First-principles data

## InGaZnO4 (amorphous), In atom (neighbours O at 2.06, 2.08, 2.10, 2.10 and 2.20 Å; nearest metal Ga at 3.15 Å), defect-free quenched configuration #5
DFT (r2SCAN) results
remark: not checked against measurements; a learned potential made the glass
initial-state In 1s binding-energy shift (relative to its element's mean in the defect-free film): -0.15 eV

## In-Ga-Zn oxide (amorphous, 4:1:1 metal atomic ratio), In atom (bonded to 6 O; 3.63 Å from the defect) at interstitial H (charge -1; as H on metal; nearest metals In at 1.9 Å, In at 2.2 Å, In at 2.5 Å, In at 2.6 Å and Zn at 3.2 Å)
DFT (r2SCAN) results
remark: not checked against measurements; a learned potential made the glass; usually not the lowest form at this charge; includes a lasting rearrangement of the glass; without the cell's charged background, about 0.2 eV higher per unit of positive charge; with the core hole its sign may differ
initial-state In 1s binding-energy shift (relative to its element's mean in the defect-free film): -0.39 eV
initial-state In 1s binding-energy shift (relative to the same atom without the defect): -0.12 eV